DFT results

| Compound | Space group | Case | Functional | Remark | Quadrupole coupling eQVzz/h of ²⁷Al [MHz] | Net spin on the atom (in its Voronoi cell) [electrons] |
|---|---|---|---|---|---|---|
| wurtzite AlN | No. 186 | C substitutional on N paired with an O substitutional on N, charge -1, spin 1/2, about Cs symmetry, nucleus: Al with 3 N at 1.90 to 1.95 Å and 1 O at 2.02 Å, with the most spin, mean of 2 alike | DD-PBE0 on HSE06 geometries | this charge is never the stable one | 8.47 | 0.212 |
| θ-Al2O3 | - | Ga substitutional on Al paired with a Mg substitutional on Al, charge +1, spin 1, on the Al site with 4 O at a mean 1.77 Å and the Al site with 6 O at a mean 1.93 Å, about C1 symmetry, nucleus: Al with 4 O at 1.73 to 1.83 Å, 3.56 Å from the atom with the most spin | DD-PBE0 on HSE06 geometries | - | 10.8 | -0.003 |